With ωB97M-V//ωB97X-D3(BJ), we obtain for the gas-phase protolysis Ru(Me-amd)2(CO)2 + HCOOH → Ru(Me-amd)(HCOO)(CO)2 + HMe-amd (HMe-amd: N,N'-dimethylacetamidine, Me-amd: N,N'-dimethylacetamidinate) an Eckart transmission coefficient for the highest-energy transition state at 100 °C of 1, an Eckart transmission coefficient for the highest-energy transition state at 200 °C of 1, an Eckart transmission coefficient for the highest-energy transition state at 300 °C of 1 and an Eckart transmission coefficient for the highest-energy transition state at 400 °C of 1.
Calculations on CH3OH* dissociating to CH3O* + H* on Ru(10-15) at 1.2 chd/nm² (1.69 nm² cell, chd: 1,3-cyclohexadiene) with harmonic transition-state theory on r2SCAN+rVV10//rev-vdW-DF2 (remark: the same calculation in rev-vdW-DF2 missed its lab check on clean surfaces' barriers) yield a log10(k1/s⁻¹), forward step, T = 200 °C of 8.7, a log10(k1/s⁻¹), forward step, T = 300 °C of 9.4, a log10(k1/s⁻¹), forward step, T = 400 °C of 10.0 and a log10 of the reverse rate coefficient in s⁻¹ per surface site at 300 °C, for unit coverages of the reacting species of 0.0.
With HSE06, we obtain for an O vacancy near the o-HfO2(100)/a-SiO2 interface (0.6 Å into the amorphous SiO2 from interface 1, at a site bonded to 1 Hf + 1 Si, Fermi level at the VBM of orthorhombic HfO2, against O2 molecules) (remark: one site in one model; the carrier is trapped on other atoms nearby; not converged with the cell's size; not checked against measurements) a formation energy of the -2 charge state of 15.86 eV.
Calculations on a C atom (bonded to 2 H, C and Ga; C-C 1.53 Å, C-Ga 1.99 Å) of intact adsorbed GaEt3 on bare m-ZrO2(-111) surface (θ = 0.75 nm⁻²) with HSE06 ΔSCF on r2SCAN+rVV10 geometries (remark: not checked against measurements) yield a ΔBE(C 1s) relative to C bonded to 2 H, C and Ga in gaseous GaEt3 of -1.30 eV.
With HSE06 ΔSCF on r2SCAN+rVV10 geometries, we obtain for a C atom (bonded to H, 2 C and Pt; one of 3 alike) of intact adsorbed Pt(MeCp)Me3 on bare a-InGaZnO4 surface (θ = 0.86 nm⁻²) (remark: not checked against measurements; one small patch, and a learned potential made the glass) a core-level C 1s binding-energy shift (relative to C bonded to H, 2 C and Pt in gaseous Pt(MeCp)Me3, a mean over 3 such atoms) of 0.74 eV.
With r2SCAN molecular dynamics, we obtain for the Hf PKA in HfO2 (m-phase baddeleyite, axes a < b < c, monoclinic angle 99°, bound to 7 O, 192-atom cell, 0 K, struck atom sent about 3° off [001], 31° away from pointing at a bonded neighbour, with an impact parameter of 1.1 Å relative to the O atom 1.8 Å in front) (remark: this method missed its lab check in oxides; from the kinematics of one head-on collision with a free atom) a minimum incident Xe ion energy to transfer the threshold displacement energy (any surviving defect) of 38.3 eV and a minimum incident electron energy to transfer the threshold displacement energy (any surviving defect) of 1320 keV.
Calculations on wurtzite Zn0.67Mg0.33O with Na on 8.33% of the cation sites and compensating vacancies on 4.17% of the O sites (zero external stress, random alloy modelled by one Zn28Mg16Na4O46 SQS) with r2SCAN+rVV10 yield a cell volume normalised by the number of cation sites of 23.98 Å3, an axial ratio c/a of 1.583 and a mean dimensionless internal parameter, u of 0.3902.
With r2SCAN on HSE06 geometries, we obtain for Si on B's site next to Si on B's site in h-BN in P63/mmc (at the measured lattice, charge +1, spin 1/2, about C1 symmetry, nucleus: N with 1 B at 1.43 Å and 2 Si at 1.65 to 1.71 Å, 1.71 Å from the atom with the most spin) (remark: in a test radical the isotropic part was over 25% off the all-electron value) an isotropic part of the nitrogen-14 hyperfine tensor of 22.5 MHz and a ¹⁴N anisotropic hyperfine constant b (A∥ = a + 2b) of 4.19 MHz.
Calculations on the recoil ejection of H2O from the surface of α-cristobalite SiO2(101) with 4.9 single silanols per nm², then modified (added HF: 1.2 per nm²) (kick along the outward normal to the group H2O as a whole, which has no covalent bonds to the surface and whose H lies 0.12 Å below the highest atom, 1.63 nm² cell at 0 K, one trajectory after a recoil of 0.8522 eV) with r2SCAN molecular dynamics (remark: may be off, as the trajectory didn't conserve energy well) yield a net rise of the H2O over the first 17.8 fs of 0.52 Å, a net rise of the H2O over the first 37.3 fs of 1.03 Å, a net rise of the H2O over the first 59.8 fs of 1.51 Å and a net rise of the H2O over the first 88.3 fs of 2.02 Å.
With HSE06 on r2SCAN+rVV10 geometries, we obtain for monolayer GaInSSe2 in the α-In2Se3 structure (bottom to top: Se-Ga-S-In-Se) (optimized from a polar initial structure, lower metal tetrahedrally and upper metal octahedrally coordinated) (remark: not checked against measurements) a computed VBM–CBM gap of 1.28 eV.
Calculations on heavily vanadium-doped 3C-SiC (F-43m, doping concentration 1.5×10²¹ cm⁻³, 3.12% C-site substitution) (neutral dopants in a periodic supercell, lattice constants fixed at the undoped r2SCAN values, 3m site symmetry, without SOC) with r2SCAN (remark: not checked against measurements; its carriers are neither clearly free nor bound; the valence band edge is ill-defined) yield an energy shift on doping of the lowest component of the split valence band maximum in the majority-spin channel of -0.313 eV, a majority-spin VB edge spectral weight in the lowest split component of 65 %, a majority-spin VB edge shift (doped − undoped), second-lowest split level of 0.508 eV and a spectral weight of the second-lowest-energy component of the split valence band maximum in the majority-spin channel of 22 %.
Calculations on a bilayer of HfSSe (S-Hf-Se from the bottom) on HfS2 sliding from AbC AbC to AbC BcA stacking (sites lettered from the bottom, anions in capitals, strained to a common lattice) with r2SCAN+rVV10 (remark: not checked against measurements) yield an Eb in AbC AbC stacking of 17.12 meV Å⁻², an energy barrier for sliding out of AbC AbC stacking of 24.48 meV per unit cell, a sliding energy barrier per unit area, starting from AbC AbC stacking of 2.115 meV Å⁻², an interlayer sliding barrier out of the AbC BcA stacking of 4.51 meV per unit cell and a max. interlayer shear stress τ_max leaving AbC AbC stacking order of 416 MPa.
With PBEsol on HSE06 geometries, we obtain for La on Al's site next to Y on Al's site in alpha-Al2O3 in R-3c (charge -1, spin 1/2, about C1 symmetry, nucleus: Al with 6 O at 1.78 to 2.06 Å, 4.89 Å from the atom with the most spin) (remark: the isotropic part lacks core polarization) an a_iso(²⁷Al) of 64.3 MHz and a b(²⁷Al) = (A∥ − A_iso)/2 of 1.29 MHz.
Calculations on the decomposition of surface-bound (CH3)3CNH2 to surface-bound CH3C(CH2)(CH3)NH2 and H on Mo(110) with 1.8 coadsorbed CH2CHCHCH2 per nm² (periodic surface cell of 1.12 square nanometres) with harmonic transition-state theory on rev-vdW-DF2 (remark: this method missed its lab check on clean surfaces' barriers; the layer has a lower arrangement that the search missed; may be too fast, as any rise to the separated fragments isn't counted) yield a log10(k1/s⁻¹), forward step, T = 200 °C of 7.3, a log10(k1/s⁻¹), forward step, T = 300 °C of 8.2 and a log10(k1/s⁻¹), forward step, T = 400 °C of 8.8.
With transition-state theory on r2SCAN+rVV10, we obtain for the reaction Si-H* + Si2Cl6 → Si-Si(SiCl3)Cl2* + HCl (ligand exchange on a hydrogen-ended surface; SiCl3 = trichlorosilyl) on H-terminated Si(110) (one H per surface Si atom) (computational cell spanning 1.25 nm^2) (remark: not checked against measurements) a lg(r/s⁻¹) per vacant site for reaction from the gas phase at 100 °C and 1 Torr of -28.7, a lg(r/s⁻¹) per vacant site for reaction from the gas phase at 200 °C and 1 Torr of -22.5, a lg(r/s⁻¹) per vacant site for reaction from the gas phase at 300 °C and 1 Torr of -18.4, a lg(r/s⁻¹) per vacant site for reaction from the gas phase at 400 °C and 1 Torr of -15.6, a log10 of the first-order rate constant in s⁻¹ for barrier crossing from the adsorbed state at 100 °C of -20.8 and a log10 of the first-order rate constant in s⁻¹ for barrier crossing from the adsorbed state at 200 °C of -13.7.
With r2SCAN, we obtain for a vacancy of Ga in zinc-blende GaP in F-43m (net spin 2 μB at charge -1 and 1 μB at charge -2) (remark: such energies were too low in their lab check) a vertical luminescence energy for conduction-band electron capture, initial defect charge -1 of 1.05 eV, a vertical photoionization energy for electron emission from charge state -2 of 1.34 eV, an Eem for hole capture at q = -2 (vertical, if radiative) of 0.50 eV and a vertical absorption energy for exciting a valence band electron to the defect at charge -1 of 0.80 eV.
Calculations on the H3PO4-assisted Si-O hydrolysis step in aqueous etching of SiO2 (modeled by the Si(OH)2F-OSiH3 cluster) (associative pathway, 3 additional explicit waters, etchant concentration 1 mol/L) with LC-ωPBE-D3(BJ)/SMD//B3LYP-D4 (remark: this method missed its lab check) yield a free energy of the pre-reaction complex with respect to the isolated reactants at 25 °C of 17.1 kJ mol⁻¹.
With HSE06 on r2SCAN geometries, we obtain for an O atom (neighbours Ga at 1.85 Å (which has 4 O), Ga at 1.89 Å (4 O), Ga at 1.94 Å (3 O); 3.32 Å from the defect) at an O vacancy with one H 2.1 Å away (charge 0; as H on metal; the missing O was bonded to 3 Ga; the metals nearest to the vacant site are Ga at 1.7 Å, Ga at 2.2 Å, Ga at 2.4 Å, Ga at 3.2 Å and Ga at 3.4 Å) in amorphous ternary oxide containing indium and gallium in a mole ratio of 1 to 5 (remark: not checked against measurements; a learned potential made the glass; this form is never the stable one in HSE06) a Fermi contact coupling A_iso of ¹⁷O of -89.0 MHz, an oxygen-17 principal hyperfine parameter A of smallest magnitude of -79.0 MHz, an oxygen-17 principal hyperfine parameter A of intermediate magnitude of -79.0 MHz and a largest-magnitude ¹⁷O A-tensor principal component of -110 MHz.
With PBEsol ΔSCF on r2SCAN+rVV10 geometries, we obtain for an N atom (bonded to 3 C, and to Co of the surface) of intact adsorbed NMe3 on clean (0001) surface of cobalt (θ = 1.19 nm⁻²) (remark: not checked against measurements) a core-level N 1s binding-energy shift (relative to N bonded to 3 C in gaseous NMe3, after adding the adsorbate-free surface's work function) of 0.25 eV.
Calculations on thermal ALD of TiSi2 on Si/Ti-terminated C54-TiSi2(131) (axes a < b < c) from Ti(CH3)Cl3, then SiHCl3, then H2 (doses: 10 Pa for 2 s then 100 Pa for 10 s then 100 Pa for 10 s, with 5 s purges) with a mean-field microkinetic model on RPBE//rev-vdW-DF2 (worse than guessing on published processes) (remark: this model missed its lab check; growth from the precursor alone may be false; the model has no sink for the precursor's carbon, so any that stays limits growth; no sign that the precursor is stable; some by-products' volatility is assumed; saturation is unsure, as dense layers rebuild the surface; a dose's limit may be the assumed depth at some temperatures) yield a maximum deposition temperature within the ALD window, scanned from 50 to 400 °C of 325 °C.
Calculations on the gas-phase protolysis Pt(MeCp)(CH3)2Cl + HCl → Pt(MeCp)(CH3)Cl2 + CH4 with ωB97X-D3(BJ) yield a molar entropy of the transition structure for elementary step 2 of 2 on the singlet PES relative to the separated reactants (298 K, 1 bar) of -140.2 J/(mol K) and a vibrational zero-point term in H(TS) − H(separated reactants) for elementary step 2 of 2 along the singlet route of 8.6 kJ mol⁻¹.
With RPBE on rescaled r2SCAN geometries, we obtain for interstitial Br diffusion in RhSi in Pnma, no. 62 (stable configuration: substitutional Br on the Si sublattice plus the ejected Si atom) (remark: not checked against measurements; the lowest interstitial has a host atom off its site, which may take a high barrier to reach; the small cell strains the interstitial, raising its energy; the small cell strains the saddle, raising its energy; a lower path may have been missed) a [010] migration barrier ΔE_mig without zero-point vibrational energy (ZPVE) of 1.80 eV and a migration energy Em along [010] including r2SCAN ZPE of 1.79 eV.
Calculations on a neutral N atom on Si's site in clean Si(001) 2×1 surface, four-dimer cell (1.18 nm² simulation cell) with rev-vdW-DF2//r2SCAN+rVV10 (remark: r2SCAN+rVV10 missed its lab check; includes a rearrangement of the surface; the dopant has lost some of that site's bonds) yield a ΔE_seg (L9 → L2), <0 favourable of -1.19 eV.
Calculations on an O atom (bonded to 3 In and 1 Zn; 3.37 Å from the defect) at an O vacancy (charge 0; the missing O was bonded to 1 In and 3 Zn; nearest metals Zn at 1.7 Å, In at 1.8 Å, Zn at 2.1 Å, Zn at 2.2 Å and Zn at 3.2 Å) in amorphous ternary oxide containing indium and zinc in a mole ratio of 1 to 5 with r2SCAN (remark: such values missed their lab check; a learned potential made the glass; includes a lasting rearrangement of the glass) yield a ¹⁷O quadrupole coupling constant (C_Q) of -1.84 MHz and a quadrupolar asymmetry parameter ηQ of 0.52.
Calculations on gaseous MoSCl3 (name: trichlorosulfidomolybdenum) with binary-encounter-Bethe (BEB) theory on G0W0 levels//ωB97X-D3(BJ) (remark: not checked against measurements) yield a peak electron-impact total ionization cross section (TICS) of 18.7 Å² and a peak position of the electron-impact ionization cross section of 68 eV.
Calculations on an O atom (neighbours Ga at 1.88 Å (which has 4 O), Zn at 1.98 Å (4 O), Zn at 2.00 Å (4 O), Zn at 2.04 Å (4 O)) in amorphous ternary oxide containing gallium and zinc in a mole ratio of 1 to 2 (sample 6, generated by quenching, no defect introduced, smeared by 1 eV, energy axis anchored to the peak position measured for ZnO) with LAK with a full core hole on r2SCAN geometries (remark: such values missed their lab check; a learned potential made the glass) yield an oxygen K-edge photoabsorption onset (defined by σ reaching 0.25 Mb) of 532.94 eV, an O K-edge absorption centroid position in the 528–548 eV window of 538.44 eV, an O K-edge NEXAFS peak position (1st of 3) of 534.8 eV, an O K-edge absorption peak energy (2nd of 3 peaks) of 536.8 eV and an energy of the 3rd of 3 absorption maxima at the oxygen K edge of 546.8 eV.
Calculations on Si–O bond cleavage in Si(OSiH3)F2-OSiH3 (a cluster model of SiO2) by HF2⁻ in aqueous solution (no extra explicit H2O, [etchant] = 1 M, associative mechanism) with ωB97M-V/SMD//B3LYP-D4 (remark: this method missed its lab check; with so few waters the barrier may be far off) yield a gas-phase electronic component of the free-energy barrier at 25 °C of 103.6 kJ mol⁻¹, a ΔΔG‡_solv (continuum model, 25 °C) of -32.4 kJ mol⁻¹, a ZPE contribution to ΔG‡ at 25 °C of -7.8 kJ mol⁻¹, a thermal enthalpy contribution to ΔG‡ at 25 °C of -2.6 kJ mol⁻¹ and an entropic barrier −TΔS‡ at 25 °C of 7.1 kJ mol⁻¹.
With PBE0-D3(BJ)//ωB97X-D3(BJ), we obtain for the vapor-phase oxidative addition (OA) step RhCl(PF3) + PH3 → RhH(PH2)Cl(PF3) (remark: the same calculation in ωB97M-V missed its lab check on transition metals' reaction enthalpies; a species has a lower, rearranged form) a reaction enthalpy ΔHr (298 K) of -148.2 kJ mol⁻¹.
With optB88-vdW//rev-vdW-DF2, we obtain for the reaction Hf(CpH)(NH2)Cl2* → Hf(CpH)Cl2* + NH2* on Hf/N-terminated HfN(100) (remark: this method puts whole depositions too far uphill) a reaction energy for separately adsorbed reactants and products of 0.53 eV.
With PBE0-D3(BJ) on r2SCAN+rVV10 geometries, we obtain for the reaction Ga-O + H2 → Ga-H + H-O of one molecule with one Ga-O bond in Ga2O3 with an amorphous structure (breaking one 1.79 Å bond, chosen for its low saddle-point energy, between an attacked Ga with 4 O ligands and a leaving O linking 2 Ga at an angle of 103°) (remark: barely checked against measurements; a learned potential made the glass; other bonds change too; probably about 0.2 eV too low, to judge by coupled cluster on molecules; the search is unsure in glasses with a metal; reducing the cations instead may be far more favourable) a reaction barrier measured from the molecule's most stable state beside the bond of 0.24 eV.
Calculations on the P_Ge–O_i center in zinc-blende Si0.5Ge0.5 (an ordered alloy, charge -1, C2v symmetry, local vibrational mode: the 2nd highest of 8) with r2SCAN yield a fractional contribution of the defect's oxygen atom to the kinetic energy of the mode of 0.49, a fraction of the mode's kinetic energy on a Si atom 1.72 Å from the defect's O atom (larger fraction of 2 such atoms) of 0.21, a lesser of the fractional contributions to the mode kinetic energy from the 2 Si neighbours 1.72 Å away from the O of the defect of 0.21, a fractional contribution of the defect's phosphorus atom to the kinetic energy of the mode of 0.07 and an angle between ⟨100⟩ and the displacement of the defect O atom of 0 deg.
With CCSD(T)//ωB97X-D3(BJ), we obtain for the exchange reaction AlH(CH3)2(g) + SiF4(g) → AlH(CH3)F(g) + SiF3CH3(g) (remark: not checked against measurements) a reaction enthalpy ΔHr (298 K) of -64.5 kJ mol⁻¹.